Simulation summary

[r2SCAN meta-GGA] ThGa [Pnma], [001] axis strained uniaxially by +1.5%: longest distance from Th to its first shell of neighbours = 3.323 Å, mean transverse strain = -0.408 %